Simulation summary

compound, symmetry, method, bulk modulus [GPa]
NaSr2Zr4Zn12, R3m, r²SCAN+rVV10, 45